DFT results

1. rock-salt NTi [Fm-3m]: r2SCAN bulk elastic modulus 297 GPa [experiment: bulk modulus = 288 GPa (rock salt (B1))]
2. AgBSSe [Cc]: r2SCAN bulk elastic modulus 82 GPa